Q: What does HSE06 give for a substitutional Fe impurity at the Sn site (Fe<sub>Sn</sub>) in tetragonal Zn<sub>2</sub>SnO<sub>4</sub> (P4<sub>1</sub>22, No. 91) (remark: this charge state isn't settled)?
A: The distance from the Fe atom to its nearest neighbour, O (charge -1) is 1.96 Å and the displacement of the Fe atom from the lattice site (charge -1) is 0.06 Å.